orthorhombic CdZn3S3Se [No. 38] was studied in LAK, where its energy of formation equals -0.98 eV per atom. Within PBEsol, orthorhombic rubidium silver hydride (Rb3AgH4) [No. 44] is found to have an energy of formation of -0.12 eV per atom. Within HSE06+D3(BJ), C12H8Br2AuN4 [P-1] (remark: doubtful: it includes the strain energy of another functional's geometry) is found to have an energy of formation of 0.08 eV per atom. Within PBEsol, triclinic Al5GaN5As [No. 1] is found to have an energy of formation of -0.94 eV per atom. Zr2PtRu3Si4 [P-4m2] was studied in PET-OMat-S (machine-learned potential), where its energy of formation equals -0.72 eV per atom. tetragonal iridium palladium silicide (Ir2PdSi2) [No. 127] was studied in PET-OMat-S (machine-learned potential), where its energy of formation equals -0.55 eV per atom. orthorhombic intermetallic Pt7LiCu4 [No. 25] was studied in SevenNet-0 (machine-learned potential), where its energy of formation equals -0.17 eV per atom. Within HSE06, tetragonal calcium hafnium selenide (Ca2HfSe4) [No. 139] is found to have an energy of formation of -1.63 eV per atom.